DFT results

orthorhombic Li8PbGeO8 [Amm2] was studied in SevenNet-0 (machine-learned potential), where its energy of formation equals -1.8 eV per atom.

hexagonal HfRe2 [P6_3/mmc] was studied in PET-MAD-S 1.6 (machine-learned potential), where its energy of formation equals -0.4 eV per atom.

Within DFT-PBEsol, Ge5SnN8 [I-4] (remark: doubtful) is found to have an energy of formation of -0.1 eV per atom.

Within DFT-PBEsol, hexagonal ZrMoN2 [P-6m2] is found to have an energy of formation of -1.1 eV per atom.